crystal	symmetry	case	theory	remark	result
rutile vanadium dioxide	-	(100) facet, 6.8 Å slab	PBEsol+U	doubtful: it includes the strain energy of another functional's geometry	surface energy per unit area 0.6 J/m2
FrRbK₂BrCl₃	Pm, no. 6	-	MS1	-	ΔHf -2.0 eV atom⁻¹
magnesium hafnium titanium nitride Mg₃Hf₂TiN₆	C2/m, no. 12	-	HSE06	-	calculated band gap 1.8 eV
Sn3S4Se2	-	neutral Sn vacancy in a sheet, 36-atom cell	HSE06	doubtful	ionization potential 6.5 eV
Mg3Ga	Pm-3m	(111) surface, 12.4 Å film	HSE06	doubtful: it includes the strain energy of another functional's geometry	surface energy per unit area 0.6 J/m2
Pd₂Au₃AgIn₃ intermetallic	P6̄2m, no. 189	neutral Au vacancy defect (Vac_Au), 27-site supercell	r2SCAN	-	DOS near EF (about ±0.4 eV) 0.351 states/eV per atom
W₃ZrS₆Te₂	Imm2, no. 44	-	rVV10	-	volume 22 A^3/atom
ordered In₀.₂₅Ga₀.₂₅Al₀.₅P	I4̄2m, no. 121	substitutional Zn on the Al site (Zn_Al), 1 of 16 replaced	PET-MAD-S 1.6 (machine-learned potential)	-	substitutional energy 0.9 eV
ordered In₀.₂₅Ga₀.₂₅Al₀.₅P₀.₅Sb₀.₅	Cm, no. 8	-	PET-OMAD-S (machine-learned potential)	-	speed of sound (longitudinal, polycrystalline) 4.693 km s⁻¹; transverse acoustic velocity vT in polycrystalline form 2.554 km s⁻¹; Debye temperature derived from elastic moduli 288.3 K
ordered Si₀.₅Ge₀.₅S₂	I4₁/a, no. 88	-	MACE-MPA-0+D3(BJ) (machine-learned potential)	-	ΔHf -0.5 eV atom⁻¹
Mg₃Sc₄Al intermetallic	P4/mmm, no. 123	(110) facet, 9.9 Å slab	PBEsol	-	DOS near EF (about ±0.2 eV) 1.324 states/eV per atom
In₂Al₂BAs₃P₂	Cm, no. 8	-	PBEsol	doubtful: the gap is so narrow that the bands may be crossed or inverted	calculated band gap 0.1 eV
ordered K₀.₅Na₀.₅AgI₂	I222, no. 23	-	PBEsol	-	volume 36 A^3/atom
KAs₄O₆Br	P6/mmm, no. 191	neutral O vacancy defect (Vac_O), 36-atom supercell, elemental reference states	LDA	doubtful: it includes the strain energy of another functional's geometry	ΔEf 3.5 eV
SrRh2O6	P-31m	Ru substituting for Rh, 1 in 6	PBEsol+DMFT	-	largest screened d-shell local moment in the paramagnetic phase 0.552 Bohr magnetons; maximum equal-time d-shell moment 1.799 Bohr magnetons
Ni6Ge2Si	P-62m	-	PBEsol	-	lattice parameter a 6.395 Å; cell length c 2.870 Å; crystal density 8.584 g/cm^3; average nearest-neighbor distance 2.327 Å; shortest interatomic distance 2.277 Å
titanium nitride Ti₆N	P3̄1m, no. 162	neutral N vacancy defect (Vac_N), 28-atom cell, N-rich growth conditions	HSE06	doubtful: it includes the strain energy of another functional's geometry	ΔEf 4.3 eV
hafnium zirconium nickel arsenide Hf₂Zr₂Ni₃As₈	P4̄m2, no. 115	substitutional Si on the As site (Si_As) (site 3 of 4), 12.5% Si-doped	HSE06	-	DOS near EF (about ±0.4 eV) 0.302 states/eV per atom
NbWS3Te	Pm	neutral S vacancy (site 2 of 3), 36-atom cell, from the pure elements	r2SCAN+SOC	doubtful: it includes the strain energy of another functional's geometry	ΔEf 3.0 eV
Al₄PN₃	Pm3̄m, no. 221	-	QSGW	-	calculated band gap 2.3 eV
barium silver bismuth telluride BaAgBiTe₃	P2₁/m, no. 11	(010) facet, 9.0 Å slab	LDA	-	ionization potential 4.9 eV
ordered VW₀.₅Mo₀.₅S₄	P3m1, no. 156	neutral vanadium self-interstitial, 36-site supercell	rVV10	-	DOS near EF (about ±0.4 eV) 0.445 states/eV per atom; spin polarisation of the electronic states near the Fermi level -10.02 %; M_tot per cell 4.326 Bohr magnetons; highest spin moment of any atom 1.625 Bohr magnetons
ScTaFe₄ intermetallic	F4̄3m, no. 216	neutral Ta vacancy defect (Vac_Ta), 24-atom supercell, elemental reference states	PBEsol	-	ΔEf 3.0 eV
palladium platinum tin sulfide PdPtSn₂S₈	P1̄, no. 2	-	rev-vdW-DF2	-	GH 26.57 GPa; VRH Young's modulus 66.47 GPa; ΔH_mix relative to PdSnS₄ (C2/m) and PtSnS₄ (C2/m) 0.112 meV per atom; Hill-averaged Poisson ratio 0.251; hole effective mass (harmonic mean over directions) 0.509 m_0
vanadium tin platinum sulfide VSnPtS₆	Cm, no. 8	2D sheet, 1L nanosheet	rVV10	-	average nearest-neighbor distance 2.422 Å; thickness t measured between outermost atomic centres 3.012 Å; lattice parameter a 3.571 Å; b 18.48 Å
Li₂CdGeO₄	Pmn2₁, no. 31	-	r2SCAN	-	calculated largest gap near EF 3.041 eV; calculated energy gap between occupied and unoccupied states 3.041 eV
TiAl₅ intermetallic	Cmmm, no. 65	neutral Al vacancy defect (Vac_Al) (site 1 of 3), 36-site supercell	LDA	-	DOS near EF (about ±0.4 eV) 0.572 states/eV per atom
tin germanide Sn₅Ge₇	P4̄m2, no. 115	substitutional Ga on the Ge site (Ga_Ge) (site 4 of 4), 1 of 14 replaced	vdW-DF3-opt1	-	DOS near EF (about ±0.4 eV) 0.163 states/eV per atom
SrZn2In	R3m	-	PET-OMat-S (machine-learned potential)	-	ΔHf -0.2 eV atom⁻¹
neptunium nickel germanide NpNi₂Ge₂	I4/mmm, no. 139	(100) facet, 6.0 Å slab	SOGGA	not the ground state	net magnetic moment μ 0.8 μ_B/atom
scandium manganese ruthenium silicide ScMnRuSi₂	I4̄m2, no. 119	-	PBEsol	-	DOS near EF (about ±0.4 eV) 0.531 states/eV per atom; spin polarisation of the electronic states near the Fermi level -10.86 %; GH 71.06 GPa; VRH Young's modulus 186.1 GPa; elastic stiffness coefficient c11 231.1 GPa; elastic stiffness coefficient c12 127.2 GPa
Pb₅GeSe₆	P6̄2m, no. 189	-	PBEsol	doubtful: the cell and its end members may not have kept one structure	ΔH_mix relative to PbSe (P63/mmc) and GeSe (P63/mmc) 14.12 meV per atom